{"compound": "SnGe₂", "space_group": "#12", "system": "(100)-oriented surface, H-passivated thin film, t = 9.0 Å", "method": "DFT-PBEsol", "ionization potential [eV]": 4.65}
{"compound": "AuBiO2", "system": "(001) film, about 12 Å thick (on the ordered crystal's own axes), with As for the outermost Bi", "method": "DFT-r2SCAN", "ionization potential [eV]": 5.67}
{"compound": "K2IrO4", "space_group": "C2/m", "system": "(001) surface, 11.6 Å film", "method": "DFT-HSE06", "ionization potential [eV]": 4.13}
{"compound": "ordered Ge₀.₈Si₀.₂", "space_group": "#141", "system": "(101)-oriented surface, H-passivated thin film, t = 11.8 Å", "method": "DFT-HSE06", "ionization potential [eV]": 4.68}
{"compound": "CdAs₂ (cadmium diarsenide)", "space_group": "#92", "system": "(001)-oriented surface, 15.4 Å thick film", "method": "DFT-r2SCAN", "ionization potential [eV]": 4.78}
{"compound": "ZrSnS₄", "space_group": "#12", "system": "2D sheet, thickness 1 layer", "method": "r2SCAN+D3(BJ)", "ionization potential [eV]": 6.97}
{"compound": "Pt₃Se₄Te₂", "system": "2D sheet", "method": "vdW-DF2", "remark": "doubtful", "ionization potential [eV]": 5.28}
{"compound": "CdInSbSe", "system": "thin (11-20)-oriented layer, approximately 9 Å thick, indexed in the unit cell of the ordered structure", "method": "DFT-r2SCAN", "ionization potential [eV]": 5.28}